First-principles data

Task: estimate the r²SCAN result for a B-substituted Ge dangling-bond site (two Ge and one O back-bonds) near the GeO₂/Ge(001) interface (located in Ge, interface 1 at a distance of 0.8 Å) (remark: one site in one model; not checked against measurements).
Answer: passivation reaction energy (negative if exothermic) exchanging atoms with α-rhombohedral B and Ge (Fermi level at mid-gap of Ge) -0.66 eV

Task: estimate the HISS result for a Ge dangling bond (backed by two Ge and one Si) with B in place of the Ge near the interface of SiO2 on relaxed Si0.25Ge0.75(001) (d_int = 0.5 Å (in Si₀.₂₅Ge₀.₇₅, from interface #2)) (remark: one site in one model; not checked against measurements).
Answer: passivation reaction energy (negative if exothermic) exchanging atoms with α-rhombohedral B and Ge (Fermi level at mid-gap of Si0.25Ge0.75) 1.00 eV